Relaxed structures from a DFT study of these cases:
- a Ga vacancy with added 3 H near the interface of Al2O3 on GaN(0001)
- a Ga vacancy near the interface of Al2O3 on GaN(0001)

They can include metastable forms and reference structures, such as a clean host or a free molecule. Learned potentials proposed many of the starting structures, and made any amorphous part.

A periodic cell (Al52Ga74H7N75O79), relaxed in r2SCAN:
287
Lattice="11.4785 0 0 -0.4415 11.47 0 -0.3313 -0.3754 23.6772" pbc="T T T"
N 7.806 5.472 0.035
N 0.746 10.067 0.033
N 8.691 2.432 0.117
N 2.477 3.991 0.057
N 10.899 4.771 0.113
N 6.909 8.531 0.143
N 6.489 0.15 0.223
N 0.289 1.672 0.18
N 4.696 6.245 0.172
N 1.632 7.045 0.245
N 3.846 9.336 0.171
N 9.987 7.809 0.298
N 9.102 10.868 0.277
Ga 5.11 1.459 0.668
Ga 2.114 2.182 0.684
Ga 7.306 3.716 0.675
Ga 4.26 4.445 0.745
Ga 2.496 10.605 0.74
Ga 8.25 0.71 0.849
Ga 10.429 2.994 0.761
Ga 1.174 5.223 0.784
Ga 9.521 5.979 0.801
Ga 6.508 6.726 0.768
Ga 3.429 7.551 0.819
Ga 0.289 8.337 0.827
Ga 5.614 9.807 0.808
Ga 10.917 11.322 0.785
Ga 8.631 9.066 0.884
N 5.152 1.432 2.658
N 2.081 2.196 2.658
N 10.469 2.965 2.713
N 7.361 3.72 2.674
N 4.274 4.481 2.708
N 1.196 5.255 2.73
N 6.497 6.778 2.728
N 5.613 9.847 2.747
N 2.509 10.613 2.702
N 10.921 11.369 2.728
N 8.252 0.684 2.773
N 9.577 6.004 2.752
N 3.405 7.554 2.752
N 0.32 8.321 2.761
N 8.687 9.083 2.805
Ga 3.399 0.931 3.333
Ga 0.325 1.693 3.346
Ga 5.606 3.206 3.329
Ga 6.474 0.175 3.361
Ga 8.695 2.477 3.363
Ga 2.517 3.969 3.352
Ga 10.913 4.742 3.377
Ga 7.807 5.49 3.358
Ga 4.731 6.263 3.354
Ga 1.642 7.035 3.385
Ga 10.025 7.794 3.383
Ga 6.919 8.562 3.397
Ga 3.839 9.35 3.365
Ga 0.763 10.106 3.39
Ga 9.147 10.88 3.386
N 6.499 0.182 5.312
N 3.405 0.942 5.292
N 0.333 1.699 5.304
N 8.723 2.472 5.32
N 5.624 3.225 5.292
N 2.526 3.986 5.313
N 10.932 4.751 5.331
N 7.831 5.516 5.312
N 4.746 6.29 5.309
N 1.654 7.044 5.333
N 10.046 7.809 5.336
N 6.943 8.591 5.339
N 3.855 9.357 5.314
N 0.769 10.109 5.331
N 9.165 10.889 5.33
Ga 5.168 1.447 5.942
Ga 7.389 3.736 5.946
Ga 4.299 4.502 5.927
Ga 6.517 6.799 5.945
Ga 3.424 7.572 5.946
Ga 8.725 9.102 5.949
Ga 11.375 -0.079 5.975
Ga 8.27 0.684 5.957
Ga 2.089 2.206 5.971
Ga 10.494 2.967 5.966
Ga 1.216 5.265 5.979
Ga 9.599 6.02 5.952
Ga 0.338 8.326 5.973
Ga 5.618 9.875 5.962
Ga 2.533 10.632 5.96
N -0.084 -0.076 7.918
N 8.285 0.684 7.913
N 5.17 1.459 7.889
N 2.095 2.221 7.937
N 10.514 2.974 7.927
N 7.407 3.745 7.899
N 4.312 4.527 7.877
N 9.614 6.022 7.908
N 6.55 6.83 7.894
N 3.441 7.588 7.898
N 0.359 8.324 7.926
N 8.755 9.115 7.896
N 5.637 9.899 7.914
N 2.549 10.639 7.895
N 1.23 5.282 7.952
Ga 8.741 2.464 8.534
Ga 5.626 3.237 8.496
Ga 7.845 5.531 8.534
Ga 4.78 6.316 8.49
Ga 10.065 7.816 8.499
Ga 6.984 8.636 8.513
Ga 3.865 9.382 8.544
Ga 6.507 0.226 8.566
Ga 3.418 0.935 8.576
Ga 0.339 1.684 8.609
Ga 2.57 4.001 8.555
Ga 10.933 4.758 8.569
Ga 1.693 7.078 8.558
Ga 0.801 10.113 8.618
Ga 9.197 10.899 8.562
N 5.629 3.26 10.425
N 4.843 6.338 10.42
N 9.982 7.774 10.448
N 6.491 0.296 10.529
N 3.408 0.952 10.529
N 8.75 2.475 10.477
N 2.611 4.027 10.529
N 7.843 5.531 10.508
N 7.011 8.697 10.458
N 3.888 9.405 10.492
N 0.835 10.088 10.498
N 9.231 10.922 10.516
N 0.33 1.687 10.595
N 10.938 4.762 10.555
N 1.827 7.027 10.56
H 10.882 8.146 10.76
H 1.224 7.796 10.871
Ga 7.388 3.718 11.025
Ga 2.111 2.231 11.144
Ga 4.405 4.578 11.065
Ga 1.253 5.261 11.111
Ga 6.576 6.889 11.071
Ga 3.606 7.627 11.129
Ga 8.786 9.171 11.095
Ga 5.653 9.962 11.059
Ga 8.299 0.697 11.193
Ga 5.112 1.551 11.187
Ga 10.474 2.951 11.159
Ga 9.585 6.007 11.163
Ga 2.503 10.611 11.185
Ga -0.437 11.27 11.209
H 8.346 0.594 12.729
O 7.271 3.306 12.838
O 6.792 7.389 12.845
O 4.926 4.802 12.887
O 4.14 7.537 12.91
O 9.271 9.011 12.933
O 5.469 10.01 12.897
O 4.639 2.047 12.975
O 1.807 2.416 12.988
O 1.158 5.083 12.951
O 9.34 6.251 13.022
O 10.344 3.065 13.117
H 10.903 7.3 13.111
O 2.65 10.833 13.089
O -0.124 10.86 13.058
O 0.131 7.715 13.649
Al 8.297 7.75 13.685
Al 5.623 3.327 13.76
Al 0.547 3.539 13.793
Al 5.514 8.415 13.836
Al 8.646 3.028 13.926
Al 4.332 6.094 13.922
Al 4.243 10.824 13.935
Al 10.725 9.484 14.023
Al 1.677 -0.187 14.293
Al 2.992 2.404 14.345
Al 1.038 6.256 14.317
Al 9.61 5.725 14.738
O 2.782 6.175 14.742
O 8.678 1.476 14.802
O -0.282 4.939 14.84
O 7.062 8.698 14.875
O 5.54 0.489 14.985
O 4.167 3.62 14.984
O 8.557 4.418 15.028
O 4.358 9.37 14.994
O 5.459 6.764 15.093
O 3.062 0.784 15.183
O 0.452 0.873 15.162
O 9.284 7.406 15.191
O 0.757 9.762 15.218
O 9.517 10.352 15.189
O 6.644 3.004 15.251
O 1.509 3.153 15.314
Al 10.187 0.64 15.361
Al 7.007 1.238 15.608
Al 8.016 9.783 15.911
O 0.881 6.516 16.229
Al 7.326 4.306 16.435
Al 6.608 7.443 16.37
O 7.725 -0.255 16.52
Al 4.464 0.855 16.485
Al 2.606 6.531 16.456
Al 0.742 2.038 16.633
Al 0.004 5.041 16.634
Al 4.215 3.909 16.725
Al 4.061 9.199 16.68
O 10.386 1.591 16.819
O 2.585 8.24 16.829
Al 0.94 9.093 16.835
O 9.982 5.785 17.007
O 7.547 6.074 16.995
Al 9.402 7.487 17.061
O 6.085 1.435 17.217
O 7.972 8.577 17.17
O 3.726 2.329 17.291
O 5.762 4.35 17.419
O 3.127 5.183 17.433
O 5.264 8.09 17.403
O 10.747 8.717 17.351
O 3.922 10.776 17.459
O 0.252 3.616 17.555
O 8.498 3.741 17.697
Al 7.086 0.356 18.074
O 1.523 1.36 18.132
Al 9.488 2.39 18.063
O 1.482 9.811 18.44
Al 8.856 5.368 18.543
O 8.461 1.121 18.768
Al 3.23 2.269 18.991
O 9.522 7.204 18.982
Al 10.212 9.265 19.008
Al 4.99 7.648 19.109
Al 1.485 -0.064 19.186
Al 5.787 4.576 19.218
O 5.865 10.742 19.223
O -0.68 10.989 19.181
O 1.518 6.601 19.302
Al 0.245 3.485 19.414
O 2.1 3.639 19.449
Al 2.829 5.304 19.384
O 4.554 5.977 19.412
O 3.652 8.782 19.43
O 8.667 10.099 19.428
Al 4.043 10.621 19.381
O 10.541 2.162 19.483
O 10.557 4.917 19.467
O 3.346 0.554 19.629
Al 1.827 8.404 19.618
Al 9.839 0.45 19.697
O 4.739 3.198 19.711
O 7.442 5.086 19.716
Al -0.379 6.625 19.796
Al 7.08 9.637 19.847
O 6.442 8.054 19.937
O 0 8.459 20.032
O 1.498 -0.329 21.113
O 0.456 3.61 21.319
O 2.938 5.176 21.306
O 3.913 10.574 21.329
O 9.295 0.605 21.421
O 6.672 2.024 21.36
O 1.943 8.587 21.441
O 5.717 4.734 21.541
O 3.332 2.249 21.571
Al 5.179 2.887 21.57
O 8.89 3.809 21.597
Al 7.53 5.083 21.622
O 10.704 6.305 21.555
O 7.182 9.727 21.625
Al 3.095 0.421 21.671
O 7.952 6.88 21.718
O 4.762 7.61 21.722
Al 2.17 3.629 21.828
O 9.979 9.229 21.774
Al 0.393 9.551 21.768
Al 8.291 2.096 21.911
Al 10.522 4.502 21.899
Al 6.57 8.039 21.887
Al 4.406 5.868 21.993
Al 3.576 8.955 21.993
Al 8.707 10.444 22.134
Al 9.551 7.499 22.155
H -0.069 1.28 22.836
H 6.197 -0.248 22.879
H 1.304 6.697 22.902
N 3.039 0.482 23.644
N 5.209 2.839 23.652

A periodic cell (Al52Ga74H7N75O79), relaxed in r2SCAN:
287
Lattice="11.4785 0 0 -0.4415 11.47 0 -0.3313 -0.3754 23.6772" pbc="T T T"
N 7.801 5.47 0.045
N 0.744 10.065 0.03
N 8.688 2.431 0.118
N 2.478 3.991 0.065
N 10.896 4.774 0.085
N 6.488 0.15 0.227
N 0.288 1.672 0.179
N 4.693 6.245 0.178
N 1.63 7.048 0.249
N 6.907 8.53 0.152
N 3.846 9.338 0.176
N 9.982 7.812 0.305
N 9.1 10.869 0.28
Ga 5.106 1.458 0.665
Ga 2.112 2.181 0.681
Ga 10.428 3.003 0.743
Ga 7.304 3.714 0.673
Ga 4.259 4.446 0.747
Ga 2.492 10.604 0.735
Ga 8.25 0.711 0.846
Ga 1.164 5.224 0.77
Ga 9.525 5.976 0.789
Ga 6.505 6.726 0.77
Ga 3.426 7.552 0.817
Ga 0.286 8.339 0.824
Ga 5.613 9.808 0.809
Ga 10.916 11.321 0.778
Ga 8.629 9.067 0.884
N 5.15 1.435 2.66
N 2.079 2.2 2.659
N 10.468 2.971 2.705
N 7.36 3.722 2.676
N 4.272 4.485 2.713
N 1.192 5.26 2.726
N 9.577 6.008 2.749
N 6.494 6.782 2.733
N 2.506 10.617 2.705
N 10.92 11.372 2.728
N 8.25 0.687 2.774
N 3.401 7.558 2.756
N 0.318 8.326 2.765
N 8.685 9.087 2.809
N 5.611 9.851 2.751
Ga 3.397 0.936 3.328
Ga 0.322 1.699 3.337
Ga 5.605 3.21 3.324
Ga 2.512 3.976 3.346
Ga 6.473 0.18 3.357
Ga 8.697 2.481 3.354
Ga 10.912 4.746 3.37
Ga 7.807 5.494 3.351
Ga 4.728 6.268 3.352
Ga 1.638 7.038 3.381
Ga 10.024 7.797 3.377
Ga 6.917 8.566 3.394
Ga 3.836 9.353 3.361
Ga 0.761 10.11 3.388
Ga 9.146 10.884 3.381
N 6.499 0.189 5.312
N 3.404 0.951 5.293
N 0.331 1.709 5.302
N 8.724 2.477 5.316
N 5.622 3.233 5.289
N 2.522 3.995 5.313
N 10.931 4.758 5.33
N 7.83 5.524 5.308
N 4.74 6.298 5.311
N 1.65 7.051 5.337
N 10.046 7.816 5.338
N 6.944 8.598 5.34
N 3.852 9.362 5.317
N 0.767 10.118 5.341
N 9.164 10.895 5.331
Ga 5.17 1.457 5.935
Ga 7.389 3.742 5.936
Ga 4.296 4.51 5.922
Ga 9.596 6.026 5.947
Ga 6.513 6.806 5.938
Ga 3.419 7.576 5.948
Ga 8.723 9.108 5.947
Ga 2.538 10.643 5.949
Ga 11.369 -0.063 5.964
Ga 8.27 0.693 5.951
Ga 2.086 2.217 5.964
Ga 10.491 2.976 5.962
Ga 1.212 5.271 5.979
Ga 0.334 8.33 5.968
Ga 5.617 9.88 5.955
N -0.085 -0.055 7.922
N 8.289 0.691 7.911
N 5.174 1.47 7.883
N 2.092 2.233 7.935
N 10.513 2.984 7.927
N 7.409 3.75 7.887
N 4.31 4.536 7.873
N 9.613 6.034 7.904
N 6.542 6.839 7.886
N 3.43 7.596 7.908
N 0.358 8.341 7.944
N 8.758 9.124 7.898
N 5.631 9.905 7.909
N 2.551 10.657 7.898
N 1.225 5.293 7.958
Ga 8.738 2.473 8.533
Ga 5.63 3.252 8.489
Ga 7.837 5.538 8.522
Ga 4.777 6.322 8.492
Ga 10.058 7.822 8.504
Ga 6.981 8.641 8.507
Ga 3.867 9.386 8.541
Ga 0.799 10.138 8.526
Ga 6.509 0.23 8.555
Ga 3.425 0.962 8.562
Ga 0.338 1.71 8.614
Ga 2.571 4.012 8.555
Ga 10.926 4.769 8.572
Ga 1.686 7.081 8.572
Ga 9.193 10.906 8.566
N 5.635 3.273 10.414
N 4.832 6.345 10.421
N 9.953 7.767 10.445
N 7.006 8.702 10.445
N 6.493 0.291 10.511
N 3.415 0.976 10.517
N 8.751 2.479 10.475
N 2.62 4.021 10.525
N 7.822 5.533 10.479
N 3.879 9.409 10.494
N 0.87 10.236 10.472
N 9.239 10.924 10.522
N 0.338 1.708 10.614
N 10.929 4.773 10.553
N 1.828 7.002 10.578
H 10.836 7.996 10.89
H 0.644 9.333 10.875
Ga 7.39 3.731 11.029
H 1.171 7.618 11.049
Ga 4.41 4.582 11.076
Ga 1.252 5.229 11.128
Ga 6.57 6.892 11.071
Ga 3.604 7.626 11.149
Ga 8.768 9.171 11.12
Ga 5.662 9.961 11.065
Ga 8.289 0.707 11.191
Ga 5.144 1.564 11.175
Ga 2.129 2.252 11.176
Ga 10.461 2.977 11.181
Ga 9.557 6.005 11.166
Ga 2.609 10.683 11.214
Ga -0.06 -0.098 11.279
H 8.337 0.588 12.723
O 7.284 3.329 12.838
O 6.744 7.422 12.831
O 4.711 2.004 12.947
O 4.906 4.791 12.9
O 4.111 7.544 12.923
O 9.221 9.005 12.925
O 5.451 10.025 12.894
O 1.824 2.436 13.012
O 1.161 5.08 12.951
O 9.153 6.189 12.962
O -0.099 10.786 13.03
O 10.34 3.084 13.122
O 2.653 10.845 13.086
O 0.163 7.756 13.648
Al 8.27 7.732 13.676
Al 5.628 3.307 13.761
Al 0.545 3.575 13.815
Al 5.497 8.425 13.847
Al 4.308 6.096 13.932
Al 8.627 3.027 13.965
Al 10.797 9.318 13.98
Al 4.244 10.854 13.95
Al 1.666 -0.21 14.32
Al 0.995 6.37 14.256
Al 2.938 2.409 14.424
Al 9.626 5.718 14.579
O 2.754 6.148 14.735
O 8.693 1.446 14.786
O -0.283 4.963 14.836
O 7.055 8.69 14.88
O 5.552 0.498 14.998
O 4.185 3.57 14.994
O 4.352 9.387 14.994
O 0.444 0.894 15.117
O 8.622 4.417 15.069
O 5.447 6.765 15.095
O 3.069 0.77 15.186
O 6.7 3.003 15.236
O 9.257 7.332 15.183
O 9.549 10.301 15.169
Al 10.195 0.587 15.349
O 1.492 3.16 15.348
O 0.791 9.795 15.267
Al 7.032 1.226 15.614
Al 8.046 9.765 15.9
O 0.862 6.533 16.256
Al 2.584 6.505 16.443
Al 6.618 7.441 16.37
Al 4.483 0.849 16.498
Al 7.368 4.316 16.451
O 7.305 11.199 16.516
Al 0.71 2.031 16.643
Al -0.018 5.056 16.629
Al 4.231 3.901 16.733
Al 4.06 9.189 16.681
O 10.382 1.547 16.815
O 2.605 8.211 16.842
Al 0.94 9.044 16.838
O 7.559 6.077 17.011
Al 9.398 7.452 17.053
O 6.108 1.43 17.219
O 10.017 5.789 17.169
O 7.991 8.566 17.166
O 3.737 2.319 17.295
O 5.782 4.34 17.414
O 3.134 5.169 17.429
O 5.282 8.099 17.405
O 10.744 8.681 17.363
O 3.933 10.769 17.463
O 0.197 3.614 17.564
O 8.51 3.735 17.73
Al 7.105 0.34 18.073
O 1.518 1.35 18.123
Al 9.508 2.379 18.062
O 1.494 9.791 18.439
Al 8.87 5.36 18.598
O 8.471 1.115 18.769
Al 3.226 2.262 18.989
Al 10.19 9.22 19.018
O 9.519 7.236 19.065
Al 4.997 7.643 19.102
Al 1.476 -0.085 19.171
Al 5.791 4.572 19.212
O 5.867 10.741 19.226
O -0.685 10.958 19.175
O 1.517 6.592 19.317
Al 0.248 3.469 19.425
O 2.097 3.632 19.435
Al 2.83 5.297 19.379
O 4.557 5.972 19.41
O 3.664 8.776 19.442
O 8.658 10.094 19.442
Al 4.046 10.617 19.38
O 10.554 2.139 19.488
O 3.345 0.549 19.628
O 10.546 4.893 19.591
Al 1.837 8.398 19.623
Al 9.842 0.429 19.695
O 4.738 3.199 19.709
O 7.435 5.086 19.735
Al -0.37 6.633 19.823
O 6.441 8.047 19.947
Al 7.073 9.633 19.858
O 0.017 8.47 20.055
O 1.498 -0.336 21.108
O 0.468 3.575 21.333
O 2.94 5.164 21.306
O 3.917 10.575 21.333
O 9.292 0.601 21.422
O 6.664 2.012 21.368
O 1.955 8.581 21.45
O 3.335 2.244 21.573
Al 5.176 2.885 21.567
O 8.876 3.803 21.605
O 5.712 4.726 21.557
Al 7.522 5.077 21.637
O 10.734 6.33 21.589
O 7.173 9.723 21.637
Al 3.092 0.415 21.662
O 7.95 6.872 21.734
O 4.764 7.603 21.736
Al 2.174 3.62 21.838
Al 10.522 4.508 21.836
O 9.972 9.229 21.78
Al 0.393 9.539 21.751
Al 8.286 2.09 21.907
Al 6.569 8.032 21.892
Al 4.402 5.863 21.996
Al 3.583 8.954 21.993
Al 8.702 10.441 22.134
Al 9.55 7.502 22.157
H -0.065 1.281 22.835
H 6.194 -0.249 22.882
H 1.297 6.706 22.906
N 3.036 0.482 23.645
N 5.206 2.838 23.659

A periodic cell (Al52Ga74H7N75O79), relaxed in r2SCAN:
287
Lattice="11.4785 0 0 -0.4415 11.47 0 -0.3313 -0.3754 23.6772" pbc="T T T"
N 7.816 5.476 0.036
N 8.698 2.439 0.124
N 2.483 3.99 0.059
N 10.908 4.771 0.126
N 6.917 8.537 0.142
N 0.753 10.076 0.051
N 6.496 0.155 0.223
N 0.294 1.675 0.187
N 4.706 6.247 0.177
N 1.638 7.048 0.243
N 3.854 9.341 0.168
N 9.996 7.812 0.297
N 9.106 10.876 0.277
Ga 5.115 1.463 0.667
Ga 2.119 2.183 0.69
Ga 7.311 3.723 0.676
Ga 4.266 4.449 0.746
Ga 2.506 10.608 0.745
Ga 10.434 2.995 0.77
Ga 1.185 5.226 0.787
Ga 9.528 5.985 0.803
Ga 6.517 6.732 0.768
Ga 3.437 7.556 0.815
Ga 0.297 8.341 0.83
Ga 5.62 9.811 0.807
Ga 10.92 11.325 0.794
Ga 8.255 0.714 0.851
Ga 8.638 9.072 0.881
N 5.156 1.436 2.658
N 2.082 2.199 2.663
N 10.471 2.967 2.72
N 7.363 3.724 2.675
N 4.277 4.483 2.708
N 1.199 5.259 2.731
N 6.501 6.782 2.728
N 3.408 7.558 2.749
N 5.617 9.85 2.747
N 2.513 10.617 2.707
N 10.922 11.371 2.737
N 8.254 0.687 2.777
N 9.579 6.008 2.752
N 0.323 8.325 2.763
N 8.69 9.086 2.804
Ga 3.404 0.935 3.332
Ga 0.326 1.697 3.349
Ga 5.609 3.21 3.33
Ga 6.475 0.178 3.362
Ga 8.695 2.481 3.364
Ga 2.519 3.974 3.354
Ga 10.916 4.747 3.376
Ga 7.808 5.494 3.359
Ga 4.734 6.268 3.352
Ga 1.646 7.038 3.384
Ga 10.028 7.797 3.381
Ga 6.922 8.564 3.398
Ga 3.844 9.35 3.364
Ga 0.767 10.107 3.392
Ga 9.147 10.881 3.39
N 6.497 0.183 5.314
N 3.409 0.946 5.292
N 0.331 1.703 5.309
N 8.718 2.475 5.322
N 5.624 3.228 5.293
N 2.524 3.992 5.312
N 10.927 4.755 5.327
N 7.826 5.518 5.312
N 4.742 6.294 5.305
N 1.652 7.046 5.328
N 10.045 7.809 5.332
N 6.943 8.591 5.341
N 3.857 9.359 5.313
N 0.77 10.111 5.338
N 9.162 10.887 5.338
Ga 5.171 1.453 5.944
Ga 4.298 4.509 5.926
Ga 2.543 10.636 5.948
Ga 11.372 -0.075 5.966
Ga 8.266 0.689 5.955
Ga 2.091 2.212 5.962
Ga 10.488 2.975 5.962
Ga 7.386 3.741 5.952
Ga 1.21 5.271 5.984
Ga 9.593 6.022 5.952
Ga 6.51 6.799 5.951
Ga 3.417 7.572 5.951
Ga 0.335 8.318 5.971
Ga 8.724 9.093 5.952
Ga 5.619 9.874 5.965
N -0.085 -0.072 7.927
N 8.28 0.685 7.913
N 5.172 1.464 7.894
N 2.096 2.22 7.925
N 10.501 2.977 7.922
N 7.403 3.746 7.907
N 4.31 4.532 7.871
N 1.21 5.282 7.941
N 9.6 6.025 7.901
N 6.538 6.826 7.898
N 3.43 7.595 7.89
N 0.35 8.326 7.924
N 8.755 9.1 7.9
N 5.634 9.898 7.919
N 2.555 10.647 7.894
Ga 8.733 2.466 8.542
Ga 5.62 3.249 8.504
Ga 2.562 4.013 8.54
Ga 4.76 6.325 8.503
Ga 10.067 7.8 8.524
Ga 6.978 8.625 8.518
Ga 3.865 9.37 8.548
Ga 0.809 10.104 8.512
Ga 9.177 10.885 8.534
Ga 6.503 0.222 8.569
Ga 3.422 0.947 8.566
Ga 0.337 1.71 8.575
Ga 10.915 4.769 8.571
Ga 7.839 5.537 8.552
Ga 1.688 7.076 8.633
N 5.62 3.266 10.436
N 4.809 6.351 10.427
N 6.486 0.283 10.536
N 3.405 0.953 10.529
N 8.747 2.466 10.489
N 2.602 4.004 10.495
N 10.904 4.762 10.548
N 7.824 5.53 10.52
N 1.741 7.063 10.541
N 9.984 7.735 10.47
N 7.016 8.683 10.458
N 3.879 9.395 10.499
N 0.882 10.162 10.476
N 9.213 10.895 10.49
N 0.331 1.685 10.577
H 10.928 7.885 10.836
H 0.765 9.196 10.799
Ga 7.381 3.724 11.037
Ga 1.249 5.321 11.012
Ga -0.061 -0.143 11.079
Ga 2.117 2.254 11.142
Ga 4.373 4.592 11.059
Ga 6.534 6.879 11.073
Ga 3.46 7.597 11.121
Ga 8.794 9.131 11.11
Ga 5.655 9.933 11.06
Ga 8.288 0.692 11.193
Ga 5.122 1.559 11.186
Ga 10.472 2.977 11.16
Ga 9.558 5.996 11.246
Ga 2.608 10.653 11.219
H 8.401 0.568 12.726
O 1.179 5.016 12.84
O 6.692 7.375 12.848
O 7.276 3.314 12.852
O 4.848 4.793 12.905
O 4.021 7.531 12.918
O 9.167 8.994 12.935
O 5.432 10.007 12.892
O 4.653 2.008 12.986
O 1.82 2.396 12.975
O -0.206 10.821 13.008
O 10.381 3.087 13.128
O 9.178 6.171 13.092
O 2.614 10.811 13.126
H 11.244 0.077 13.448
O 0.167 7.768 13.59
Al 8.233 7.692 13.662
Al 5.609 3.334 13.762
Al 0.587 3.571 13.785
Al 5.426 8.391 13.828
Al 8.678 3.06 13.933
Al 4.193 6.085 13.927
Al 4.25 10.858 13.948
Al 0.997 6.348 13.982
Al 10.65 9.134 14.134
Al 2.986 2.354 14.343
Al 1.29 11.156 14.46
O 8.689 1.492 14.804
Al 9.671 5.794 14.818
O 2.608 6.145 14.751
O -0.126 5.119 14.873
O 7.005 8.636 14.883
O 5.551 0.519 15
O 4.152 3.58 14.99
O 4.359 9.417 15
O 0.39 0.792 15.082
O 8.671 4.4 15.065
O 5.294 6.783 15.11
O 3.068 0.736 15.226
O 6.66 3.04 15.246
O 9.377 7.559 15.16
O 9.488 10.318 15.16
O 1.501 3.076 15.287
O 0.711 9.681 15.291
Al 10.127 0.586 15.446
Al 7.026 1.268 15.606
Al 7.99 9.742 15.886
Al 6.525 7.448 16.339
Al 7.359 4.327 16.412
O 7.769 -0.247 16.497
Al 4.499 0.863 16.52
Al 2.571 6.543 16.459
Al 0.738 2.06 16.622
Al 4.231 3.916 16.726
Al 0.034 5.179 16.697
O 0.843 6.74 16.675
Al 4.084 9.229 16.686
O 10.414 1.601 16.83
O 7.513 6.099 16.848
O 2.675 8.243 16.805
Al 0.903 8.796 16.836
O 9.919 5.809 16.902
Al 9.339 7.516 17.091
O 6.131 1.442 17.225
O 7.906 8.586 17.188
O 3.762 2.332 17.306
O 5.783 4.353 17.418
O 3.127 5.183 17.416
O 5.271 8.125 17.43
O 10.648 8.761 17.369
O 0.278 3.665 17.512
O 3.958 10.792 17.489
O 8.509 3.764 17.707
Al 7.128 0.344 18.065
O 1.539 1.348 18.082
Al 9.501 2.414 18.062
O 1.448 9.724 18.426
Al 8.904 5.354 18.573
O 8.493 1.128 18.759
Al 3.265 2.272 19.003
O 9.492 7.121 18.967
Al 10.273 9.353 19.001
Al 1.534 -0.092 19.125
Al 4.992 7.655 19.118
Al 5.806 4.577 19.21
O 5.908 10.738 19.223
O -0.645 11.047 19.192
Al 0.279 3.502 19.386
O 2.124 3.633 19.436
O 10.604 4.927 19.402
Al 2.845 5.307 19.391
O 4.568 5.975 19.407
O 1.547 6.595 19.401
O 8.709 10.115 19.443
Al 4.084 10.624 19.402
O 10.56 2.197 19.474
O 3.663 8.793 19.477
O 3.351 0.541 19.612
Al 1.83 8.396 19.648
Al 9.868 0.488 19.709
O 4.765 3.196 19.718
O 7.459 5.089 19.71
Al -0.375 6.63 19.794
Al 7.122 9.614 19.826
O 6.451 8.046 19.944
O -0.026 8.446 20.033
O 1.076 11.133 21.109
O 0.471 3.63 21.308
O 2.972 5.152 21.313
O 3.934 10.59 21.341
O 9.317 0.624 21.428
O 6.687 2.026 21.366
O 5.739 4.738 21.545
O 10.691 6.287 21.544
O 1.937 8.598 21.464
O 3.339 2.242 21.56
Al 5.195 2.893 21.573
O 8.909 3.815 21.593
Al 7.546 5.092 21.619
O 7.205 9.725 21.612
Al 3.096 0.419 21.675
O 7.961 6.886 21.722
O 4.77 7.61 21.729
Al 2.182 3.624 21.832
O 9.998 9.24 21.794
Al 0.402 9.57 21.791
Al 8.303 2.105 21.919
Al 10.539 4.497 21.923
Al 6.579 8.045 21.884
Al 4.424 5.866 21.998
Al 3.584 8.96 21.985
Al 8.719 10.453 22.131
Al 9.563 7.504 22.151
H -0.067 1.281 22.843
H 6.202 -0.243 22.879
H 1.31 6.702 22.9
N 3.044 0.487 23.649
N 5.215 2.843 23.651
